Calculated properties

Formula	Space group	expt.	Method	Bulk modulus [GPa]	Elastic shear modulus [GPa]	Young's modulus E [GPa]
trigonal ordered Sr0.5Ca0.5Cu2S2	P-3m1	-	r2SCAN+rVV10	84	34	90
monoclinic As4 La1 Ru4 Sr1	C2/m	-	r²SCAN	96	49	126
Tl3AsS3	R3m	-	r2SCAN+rVV10	26	10	26
rhombohedral Ba1 Ni2 O8 V2	R-3	-	GGA-PBEsol	74	42	106
fcc Ca	Fm-3m	bulk modulus 17.2 GPa (fcc, 298 K, annealed), shear modulus 7.5 GPa (fcc), Young's modulus 20 GPa (fcc)	r²SCAN	18	9	23
cubic Cl3 Cs1 Zn1	Pm-3m	-	r2SCAN+rVV10	45	24	62
rhombohedral Au3 In1 Na2	R-3m	-	r²SCAN	67	23	62
tetragonal Ga1 Mg1 Rh1	P4/nmm	-	r²SCAN	88	37	97